Computed values

| Formula | Space group | System | Theory | Remark | Result |
|---|---|---|---|---|---|
| NaIrS2 | P-3m1 | (10-10) surface, 6.3 Å film | HSE06 | - | average nearest-neighbor distance ⟨d$_{NN}$⟩ 2.426 Å; height difference between the highest and lowest nuclei in the film 4.944 Å; shortest interatomic distance 2.296 Å |
| Mg2PdAl | P63/mmc | (11-20) surface, 10.9 Å film | r2SCAN | - | average nearest-neighbor distance ⟨d$_{NN}$⟩ 2.649 Å; height difference between the highest and lowest nuclei in the film 9.034 Å; shortest interatomic distance 2.406 Å |
| SrCaSb | I4/mmm | (100) surface, 4.8 Å film | r2SCAN | - | average nearest-neighbor distance ⟨d$_{NN}$⟩ 3.213 Å; height difference between the highest and lowest nuclei in the film 3.998 Å; shortest interatomic distance 3.180 Å |
| WRu$_2$Si(110) | P4/mmm | thickness t = 4.0 Å | r2SCAN | - | average nearest-neighbor distance ⟨d$_{NN}$⟩ 2.506 Å; height difference between the highest and lowest nuclei in the film 2.197 Å; shortest interatomic distance 2.489 Å |
| Hf$_2$TiN(010) | Immm | thickness t = 10.2 Å | r2SCAN | - | average nearest-neighbor distance ⟨d$_{NN}$⟩ 2.138 Å; height difference between the highest and lowest nuclei in the film 8.545 Å; shortest interatomic distance 1.963 Å |
| DyTaO4 | P2/c | (010) surface, 5.4 Å film | PBEsol | not the ground state | average nearest-neighbor distance ⟨d$_{NN}$⟩ 1.939 Å; height difference between the highest and lowest nuclei in the film 4.512 Å; shortest interatomic distance 1.832 Å |
| RuSn(110) | Pm$\bar{3}$m | thickness t = 9.0 Å | r2SCAN | - | average nearest-neighbor distance ⟨d$_{NN}$⟩ 2.703 Å; height difference between the highest and lowest nuclei in the film 7.058 Å; shortest interatomic distance 2.650 Å |
| HfNb$_2$MoC$_4$(010) | C2/m | thickness t = 7.9 Å | r2SCAN | - | average nearest-neighbor distance ⟨d$_{NN}$⟩ 2.115 Å; height difference between the highest and lowest nuclei in the film 6.370 Å; shortest interatomic distance 2.022 Å |
| NaZnAsO4 | I-4 | (100) surface, 12.8 Å film | r2SCAN | - | average nearest-neighbor distance ⟨d$_{NN}$⟩ 1.816 Å; height difference between the highest and lowest nuclei in the film 12.18 Å; shortest interatomic distance 1.648 Å |
| Co$_4$NiCu$_2$(11$\bar{2}$0) | R3m | thickness t = 3.7 Å | r2SCAN | - | average nearest-neighbor distance ⟨d$_{NN}$⟩ 2.335 Å; height difference between the highest and lowest nuclei in the film 2.437 Å; shortest interatomic distance 2.198 Å |
| Pb$_3$CdTe$_4$(11$\bar{2}$0) | R$\bar{3}$m | thickness t = 6.7 Å | r2SCAN | - | average nearest-neighbor distance ⟨d$_{NN}$⟩ 2.942 Å; height difference between the highest and lowest nuclei in the film 4.615 Å; shortest interatomic distance 2.711 Å |
| Ag$_2$Cu$_3$(10$\bar{1}$1) | R$\bar{3}$m | thickness t = 7.0 Å | r2SCAN | - | average nearest-neighbor distance ⟨d$_{NN}$⟩ 2.521 Å; height difference between the highest and lowest nuclei in the film 5.942 Å; shortest interatomic distance 2.424 Å |
| LaSb | - | (110) film, about 15 Å thick, with Gd for the outermost La | PBEsol | - | average nearest-neighbor distance ⟨d$_{NN}$⟩ 3.292 Å; separation of the outermost nuclei along the surface normal 11.79 Å; first-neighbor distance from a substitutional site to the film's host atoms 3.157 Å |
| Nb$_3$Rh(110) | Fm$\bar{3}$m | thickness t = 9.0 Å | r2SCAN | - | average nearest-neighbor distance ⟨d$_{NN}$⟩ 2.702 Å; height difference between the highest and lowest nuclei in the film 6.810 Å; shortest interatomic distance 2.658 Å |
| tetragonal CsO2 | I4/mmm | (001) surface, 14.3 Å film | r2SCAN | - | average nearest-neighbor distance ⟨d$_{NN}$⟩ 1.867 Å; height difference between the highest and lowest nuclei in the film 12.11 Å; shortest interatomic distance 1.344 Å |
| InSn$_2$Se$_4$(110) | I$\bar{4}$2d | thickness t = 3.5 Å | r2SCAN | - | average nearest-neighbor distance ⟨d$_{NN}$⟩ 2.650 Å; height difference between the highest and lowest nuclei in the film 1.226 Å; shortest interatomic distance 2.636 Å |
| V$_4$GaGeC$_2$(11$\bar{2}$0) | P$\bar{6}$m2 | thickness t = 5.9 Å | r2SCAN | - | average nearest-neighbor distance ⟨d$_{NN}$⟩ 2.114 Å; height difference between the highest and lowest nuclei in the film 4.917 Å; shortest interatomic distance 1.912 Å |
| RuCuZn$_2$(11$\bar{2}$0) | R$\bar{3}$m | thickness t = 13.4 Å | r2SCAN | - | average nearest-neighbor distance ⟨d$_{NN}$⟩ 2.531 Å; height difference between the highest and lowest nuclei in the film 12.11 Å; shortest interatomic distance 2.391 Å |
| Ta8Rh | - | (110) film, about 14 Å thick, with Mo for the outermost Ta | PBEsol | - | average nearest-neighbor distance ⟨d$_{NN}$⟩ 2.698 Å; separation of the outermost nuclei along the surface normal 11.17 Å; first-neighbor distance from a substitutional site to the film's host atoms 2.618 Å |
| MoCoP(100) | Pnma | thickness t = 11.5 Å | r2SCAN | - | average nearest-neighbor distance ⟨d$_{NN}$⟩ 2.246 Å; height difference between the highest and lowest nuclei in the film 11.28 Å; shortest interatomic distance 2.137 Å |
| WPtCu(100) | P4/nmm | thickness t = 5.5 Å | r2SCAN | - | average nearest-neighbor distance ⟨d$_{NN}$⟩ 2.523 Å; height difference between the highest and lowest nuclei in the film 3.981 Å; shortest interatomic distance 2.442 Å |
| RuIr$_2$Co(010) | Cm | thickness t = 4.0 Å | PBEsol | - | average nearest-neighbor distance ⟨d$_{NN}$⟩ 2.435 Å; height difference between the highest and lowest nuclei in the film 2.525 Å; shortest interatomic distance 2.282 Å |
| Pd4As | P-421c | (001) surface, 5.7 Å film | r2SCAN | - | average nearest-neighbor distance ⟨d$_{NN}$⟩ 2.399 Å; height difference between the highest and lowest nuclei in the film 4.314 Å; shortest interatomic distance 2.381 Å |
| NaVF$_4$(001) | P2$_1$/c | thickness t = 7.3 Å | HSE06 | - | average nearest-neighbor distance ⟨d$_{NN}$⟩ 1.940 Å; height difference between the highest and lowest nuclei in the film 6.545 Å; shortest interatomic distance 1.830 Å |
| Rb$_2$NaP(10$\bar{1}$0) | P6$_3$/mmc | thickness t = 9.1 Å | r2SCAN | - | average nearest-neighbor distance ⟨d$_{NN}$⟩ 2.992 Å; height difference between the highest and lowest nuclei in the film 8.850 Å; shortest interatomic distance 2.661 Å |
| SrPdIn4 | P21/m | (100) surface, 13.2 Å film | r2SCAN | - | average nearest-neighbor distance ⟨d$_{NN}$⟩ 2.873 Å; height difference between the highest and lowest nuclei in the film 12.04 Å; shortest interatomic distance 2.650 Å |
| InGaP$_2$(11$\bar{2}$0) | R$\bar{3}$m | thickness t = 9.9 Å | HSE06 | - | average nearest-neighbor distance ⟨d$_{NN}$⟩ 2.323 Å; height difference between the highest and lowest nuclei in the film 8.813 Å; shortest interatomic distance 2.175 Å |
| LiRhS$_2$(10$\bar{1}$0) | P$\bar{3}$m1 | thickness t = 9.3 Å | r2SCAN | - | average nearest-neighbor distance ⟨d$_{NN}$⟩ 2.391 Å; height difference between the highest and lowest nuclei in the film 7.988 Å; shortest interatomic distance 2.265 Å |
| SrYSb | I4/mmm | (100) surface, 9.5 Å film | r2SCAN | - | average nearest-neighbor distance ⟨d$_{NN}$⟩ 3.264 Å; height difference between the highest and lowest nuclei in the film 7.696 Å; shortest interatomic distance 3.154 Å |
| V$_2$WRh(110) | P4/mmm | thickness t = 6.4 Å | r2SCAN | - | average nearest-neighbor distance ⟨d$_{NN}$⟩ 2.559 Å; height difference between the highest and lowest nuclei in the film 4.251 Å; shortest interatomic distance 2.515 Å |
| CoPd$_2$(100) | C2/m | thickness t = 14.5 Å | r2SCAN | - | average nearest-neighbor distance ⟨d$_{NN}$⟩ 2.523 Å; height difference between the highest and lowest nuclei in the film 13.96 Å; shortest interatomic distance 2.453 Å |
| Pd7GaAs2 | I4/mmm | (100) surface, 5.9 Å film | r2SCAN | - | average nearest-neighbor distance ⟨d$_{NN}$⟩ 2.502 Å; height difference between the highest and lowest nuclei in the film 4.197 Å; shortest interatomic distance 2.436 Å |